First-principles data

1. CpMo(CO)2(allyl)/H$_2$O$_2$ thermal ALD process for Mo on Mo(110), doses: 10 Pa for 2 s then 100 Pa for 10 s, with 5 s purges: a mean-field microkinetic model on RPBE//rev-vdW-DF2 (worse than guessing on published processes) (remark: this model missed its lab check; the precursor already loosens a ligand as it lands; the model has no sink for the precursor's carbon, so any that stays limits growth; saturation is unsure, as dense layers rebuild the surface; self-limited growth, with solid Mo4O11 favoured) net Mo GPC at 300 °C 1.1 atoms/nm²